Calculated properties

| crystal | symmetry | theory | result |
|---|---|---|---|
| CaRhGa4 | Pmma | r²SCAN | 4d-projected electron count per Rh site in the occupied bands 8.4; normalized first moment of the occupied Rh 4d projected density of states about E_F -3.06 eV; 4s-projected electron count per Ga site in the occupied bands 1.1; normalized first moment of the occupied Ga 4s projected density of states about E_F -6.38 eV; 4p-projected electron count per Ga site in the occupied bands 2.2; normalized first moment of the occupied Ga 4p projected density of states about E_F -3.30 eV |
| La3Rh2Ga3 | P-62m | r²SCAN | 5d-projected electron count per La site in the occupied bands 2.0; normalized first moment of the occupied La 5d projected density of states about E_F -2.22 eV; 4f-projected electron count per La site in the occupied bands 0.2; normalized first moment of the occupied La 4f projected density of states about E_F -1.49 eV; 4d-projected electron count per Rh site in the occupied bands 8.4; normalized first moment of the occupied Rh 4d projected density of states about E_F -2.40 eV |
| Pd4In3Ga | P4/mmm | r²SCAN | 4s-projected electron count per Ga site in the occupied bands 1.0; normalized first moment of the occupied Ga 4s projected density of states about E_F -7.53 eV; 4p-projected electron count per Ga site in the occupied bands 2.1; normalized first moment of the occupied Ga 4p projected density of states about E_F -4.10 eV |
| KCo4(PO4)3 | Pnnm | r²SCAN+U | 3p-projected electron count per K site in the occupied bands 6.0; potassium 3p band centre (filled states only, valence band top at zero) -12.02 eV; 3d-projected electron count per Co site in the occupied bands 7.2; cobalt 3d band centre (filled states only, valence band top at zero) -2.71 eV; 3p-projected electron count per P site in the occupied bands 1.0; phosphorus 3p band centre (filled states only, valence band top at zero) -6.03 eV |
| RhIr2Zn3Ga3 | P-62m | r²SCAN | 4s-projected electron count per Ga site in the occupied bands 1.3; normalized first moment of the occupied Ga 4s projected density of states about E_F -7.09 eV; 4p-projected electron count per Ga site in the occupied bands 2.4; normalized first moment of the occupied Ga 4p projected density of states about E_F -4.35 eV |
| Sc12Ni6Ge | Im-3 | r²SCAN | 4p-projected electron count per Ge site in the occupied bands 3.6; normalized first moment of the occupied Ge 4p projected density of states about E_F -2.43 eV |
| SrCuZn2Ga | Imm2 | r²SCAN | 3d-projected electron count per Cu site in the occupied bands 9.8; normalized first moment of the occupied Cu 3d projected density of states about E_F -3.10 eV; 3d-projected electron count per Zn site in the occupied bands 10; normalized first moment of the occupied Zn 3d projected density of states about E_F -7.39 eV; 4s-projected electron count per Ga site in the occupied bands 1.6; normalized first moment of the occupied Ga 4s projected density of states about E_F -6.14 eV |
| C9H13CuN4S4 | P-1 | r²SCAN+rVV10 | 1s-projected electron count per H site in the occupied bands 0.6; hydrogen 1s band centre (filled states only, valence band top at zero) -5.62 eV; 3p-projected electron count per S site in the occupied bands 4.0; sulfur 3p band centre (filled states only, valence band top at zero) -3.20 eV |